{"formula": "Ag2Cl6LiSb", "sg": "R3", "xc": "r2SCAN", "electron effective mass m* [m0]": 0.90}
{"formula": "AlCo2GaHf2Ir2", "sg": "P-4m2", "case": "under biaxial strain of -1.6% in the (001) plane", "xc": "PBEsol", "lattice parameter a [angstrom]": 4.270, "c lattice constant [angstrom]": 6.292, "calculated density [g/cm3]": 13.84, "mean nearest-neighbour distance [angstrom]": 2.646, "minimum distance from Ir to its nearest neighbors [angstrom]": 2.640, "largest Ir–ligand distance in the first coordination shell [angstrom]": 2.663}
{"formula": "Cu3Mo3Ru2", "sg": "R32", "xc": "MACE-MPA-0 (machine-learned potential)", "lowest Γ-point phonon frequency excluding acoustic modes (imaginary reported as negative) [cm⁻¹]": 91.04}
{"formula": "Au2H8Sn", "sg": "P-1", "case": "ε_[100] = +1.6%, uniaxial", "xc": "r2SCAN+D3(BJ)", "average volume per atom [Å³/atom]": 11.3}
{"formula": "Hf4Ni2PdPtSi4", "sg": "Pm", "xc": "PBEsol", "ΔH_f [eV/atom]": -0.85}
{"formula": "Co5Te8", "sg": "C2/m", "xc": "PBEsol", "average distance from the Co site to its first coordination shell [angstrom]": 2.693}
{"formula": "AgFe2Ni4Pt", "sg": "P4/mmm", "xc": "PBEsol", "remark": "without LO-TO splitting", "maximum zone-center phonon frequency (no LO-TO splitting) [cm⁻¹]": 260}
{"formula": "Al4As3Ga2N3", "sg": "Cm", "xc": "PET-OMat-S (machine-learned potential)", "average volume per atom [Å³/atom]": 16.4}
{"formula": "HfMo4O16Zr", "sg": "C2/m", "xc": "r2SCAN", "remark": "doubtful", "hole eff. mass (directional harmonic avg.) [m0]": 2.134}
{"formula": "MoCl6", "sg": "P-31m", "case": "at 0.5 GPa", "xc": "GW (G0W0@r2SCAN)", "calculated band gap [eV]": 2.39}
{"formula": "CoIr6Ru", "sg": "P4/mmm", "case": "pressure: 5 GPa", "xc": "r2SCAN", "relative volume change [%]": -1.340}
{"formula": "ZnCuMo2O8", "sg": "P-1", "case": "at 16 GPa", "xc": "MACE-MPA-0 (machine-learned potential)", "average volume per atom [Å³/atom]": 10.4}
{"formula": "Cd3Se3Te2Zn2", "sg": "Cm", "case": "ε_[100] = -1.5%, uniaxial", "xc": "evGW0@r2SCAN", "calculated band gap [eV]": 1.61}
{"formula": "Pt2S2Se4V", "sg": "P3m1", "case": "antiferromagnetic order between adjacent (0001) planes", "xc": "rev-vdW-DF2", "density of states within about 0.4 eV of the Fermi energy [states/eV per atom]": 0.395, "maximum local spin moment [μ_B]": 1.348, "relative energy vs. FM start [meV per V atom]": -0.26}
{"formula": "BaCF", "sg": "C2/m", "case": "shear strain of +3% between the [100] and [010] directions", "xc": "HSE06", "mean nearest-neighbour distance [angstrom]": 2.188, "minimum distance from C to its nearest neighbors [angstrom]": 1.251, "largest C–ligand distance in the first coordination shell [angstrom]": 1.251}
{"formula": "Ag2Se3Si", "sg": "Cmc21", "xc": "B1WC", "calculated direct band gap [eV]": 1.760}